Calculated properties

When hexagonal Sc$_{2}$TaZn$_{6}$ in P6/mmm is calculated with MACE-MPA-0 (machine-learned potential), the single-crystal elastic constant C44 is 56.11 GPa, the ν$_{H}$ is 0.224, the longitudinal sound velocity v$_{l}$ (polycrystalline) is 4.825 km s⁻¹, the speed of sound (shear waves, polycrystal) is 2.876 km s⁻¹ and the Θ$_{D}$ (elastic) is 374.1 K. We ran r2SCAN+rVV10 on Pb2SrS3 in Immm and found that its formation energy from the elements is -1.34 eV/atom. We ran DFT-HSE06 on KLiRbIrH6 in F-43m (remark: without LO-TO splitting) and found that its highest phonon wavenumber at q = 0 (without LO–TO splitting) is 2227 cm-1. We ran DFT-PBEsol on tetragonal BaAg$_{2}$Sn$_{2}$ in I4/mmm and found that its average DOS within approximately ±0.2 eV of the Fermi level is 0.359 states/eV per atom. When monoclinic SrPb$_{2}$O$_{2}$I$_{2}$ in C2/m is calculated with EV93, the calculated smallest valence-to-conduction band gap at the same k-point is 2.923 eV. We ran PET-OMAD-S (machine-learned potential) on trigonal SnGe$_{3}$C$_{2}$ in P3m1 and found that its single-crystal elastic constant C44 is 54.48 GPa, its ν$_{H}$ is 0.266, its Vickers hardness predicted by an empirical model is 8.565 GPa, its longitudinal sound velocity v$_{l}$ (polycrystalline) is 5.458 km s⁻¹, its speed of sound (shear waves, polycrystal) is 3.080 km s⁻¹ and its Θ$_{D}$ (elastic) is 399.1 K. We ran DFT-PBEsol on triclinic GdAlTe$_{2}$ in P1 and found that its magnetization M is 1.75 μB/atom. When tetragonal FeIr$_{4}$Ge$_{3}$ in P4/mmm is calculated with PBEsol+DMFT, the largest persistent d-electron local moment in the paramagnet is 2.659 Bohr magnetons and the max. instantaneous d moment is 2.833 Bohr magnetons. We ran PET-MAD-S 1.6+D3(BJ) (machine-learned potential) on CsK2InCl6 in R3 (+2% biaxial strain in the (0001) plane) and found that its cell volume per atom is 33.6 A^3/atom. When cubic V$_{4}$SnTe$_{8}$ in F-43m is calculated with SevenNet-l3i5 (machine-learned potential), the formation energy from the elements is -0.34 eV/atom. We ran r2SCAN+SOC on PtZnAg2 in P-6m2 (on the lattice of PtAuAg2) (remark: doubtful) and found that its average electron speed at the Fermi level is 8.270 10⁵ m/s. When Zr2Pt2S2Te3Se3 in Cm is calculated with HSE06+D3(BJ) (remark: doubtful: it includes the strain energy of another functional's geometry), the formation energy from the elements is -0.85 eV/atom. We ran DFT-r2SCAN on tetragonal Hf$_{2}$MoRu in P4/mmm and found that its Θ$_{D}$ (elastic) is 290.6 K. When tetragonal Ca$_{5}$Se$_{4}$Te in I4/m ((001)-plane biaxial strain: -2%) is calculated with WC, the calculated band gap E$_{g}$ is 1.66 eV. When orthorhombic LiMgTlO$_{3}$ in Imm2 is calculated with DFT-PBEsol, the electron effective mass m* is 0.23 m_0. When monoclinic PbSi$_{3}$ in C2/m is calculated with DFT-r2SCAN, the average DOS within approximately ±0.4 eV of the Fermi level is 0.108 states/eV per atom.